Experimentally, P4S5 (P21) has a formation enthalpy of -72.8 kcal/mol (298 K). the RPA on formation and cohesion (on r²SCAN's orbitals) predicts that α-tetraphosphorus pentasulfide has a cohesive energy in the random-phase approximation of 3.19 eV atom⁻¹ and a compound formation energy from RPA total energies of -0.19 eV atom⁻¹.
the RPA on formation and cohesion (on r²SCAN's orbitals) gives AlB3C3 (C2/m) a cohesive energy in the random-phase approximation of 6.02 eV atom⁻¹ and a compound formation energy from RPA total energies of -0.12 eV atom⁻¹.
the RPA on formation and cohesion (on r²SCAN's orbitals) predicts that orthorhombic C₂N₂Se₂ (P2₁2₁2₁) has a cohesive energy in the random-phase approximation of 4.19 eV atom⁻¹ and a compound formation energy from RPA total energies of 0.56 eV atom⁻¹.
the RPA on formation and cohesion (on r²SCAN's orbitals) predicts that Nb3Ru5B2 (P4/mbm) has a cohesive energy in the random-phase approximation of 6.98 eV atom⁻¹ and a compound formation energy from RPA total energies of -0.49 eV atom⁻¹.